* AgCuNiSn (R-3m, no. 166), neutral missing tin atom (next to 2 Cu and 6 Ni), 32-atom cell: DFT-r2SCAN electronic density of states near the Fermi level (within about 0.4 eV) 0.417 states/eV per atom
* CaIrFeGe2 (I-4m2, no. 119): SCAN+rVV10 electronic density of states near the Fermi level (within about 0.4 eV) 0.563 states/eV per atom, near-EF spin polarization -15.58 %, maximum spin magnetic moment on a single atom 2.764 μ_B
* Nb2IrPdSi2 (Pmc21, no. 26), zinc dopant on a silicon site (site 1 of 2), 1 in 8: r2SCAN+SOC electronic density of states near the Fermi level (within about 0.4 eV) 0.430 states/eV per atom
* Ba3EuH4Cl4 (I4mm, no. 107): DFT-HSE06 net magnetization 0.58 μ_B/atom